Computed values

* ScCd3 (P63/mmc): r2SCAN near-Fermi-level density of states (DOS, window half-width ≈ 0.2 eV) 0.554 states/eV per atom
* RuNiGe4 (R-3m), (11-20)-oriented surface, 4.1 Å thick layer: PBE near-Fermi-level density of states (DOS, window half-width ≈ 0.2 eV) 0.533 states/eV per atom
* Fe2AsCl (P4mm), sheet, 4 layers: rev-vdW-DF2 near-Fermi-level density of states (DOS, window half-width ≈ 0.2 eV) 0.513 states/eV per atom, spin polarization P close to the Fermi level 23.94 %, maximum atom-resolved spin moment 2.295 μB
* AuGa (Pnma), (001)-oriented surface, 6.5 Å thick layer: optB88-vdW (remark: doubtful) near-Fermi-level density of states (DOS, window half-width ≈ 0.2 eV) 0.289 states/eV per atom
* hcp Rh (P63/mmc), (10-11)-oriented surface, 12.3 Å thick layer: optB88-vdW near-Fermi-level density of states (DOS, window half-width ≈ 0.2 eV) 1.707 states/eV per atom
* CrB-type SrSi, (001)-oriented surface, 6.1 Å thick layer: PBEsol near-Fermi-level density of states (DOS, window half-width ≈ 0.2 eV) 1.063 states/eV per atom
* Ti3O2 (R-3c), (10-11)-oriented surface, 4.2 Å thick layer: r2SCAN near-Fermi-level density of states (DOS, window half-width ≈ 0.2 eV) 0.668 states/eV per atom
* NaTiAsCl (R3m), (11-20)-oriented surface, 3.5 Å thick layer: LDA near-Fermi-level density of states (DOS, window half-width ≈ 0.2 eV) 0.985 states/eV per atom
* ZrNiSi2 (Pmn21), (100)-oriented surface, 3.8 Å thick layer: PBEsol (remark: doubtful) near-Fermi-level density of states (DOS, window half-width ≈ 0.2 eV) 0.425 states/eV per atom
* α-Zr: PBEsol near-Fermi-level density of states (DOS, window half-width ≈ 0.2 eV) 1.014 states/eV per atom, average Fermi velocity 2.935 10⁵ m/s
* TiTaCN (R3m): r2SCAN near-Fermi-level density of states (DOS, window half-width ≈ 0.2 eV) 0.326 states/eV per atom, average Fermi velocity 6.804 10⁵ m/s
* TiTaSi4 (Amm2): PBE near-Fermi-level density of states (DOS, window half-width ≈ 0.2 eV) 0.433 states/eV per atom
* ordered Hf0.5Ti0.5Si2 (Amm2), (010)-oriented surface, 5.4 Å thick layer: AM05 near-Fermi-level density of states (DOS, window half-width ≈ 0.2 eV) 0.800 states/eV per atom
* WMo2 (Fmmm), (001)-oriented surface, 13.3 Å thick layer: PW91 near-Fermi-level density of states (DOS, window half-width ≈ 0.2 eV) 0.789 states/eV per atom
* tetrataenite (NiFe), (110)-oriented surface, 7.0 Å thick layer: r2SCAN near-Fermi-level density of states (DOS, window half-width ≈ 0.2 eV) 0.889 states/eV per atom, spin polarization P close to the Fermi level -70.56 %, maximum atom-resolved spin moment 3.152 μB
* InGaAsSb (P3m1): r2SCAN near-Fermi-level density of states (DOS, window half-width ≈ 0.2 eV) 0.084 states/eV per atom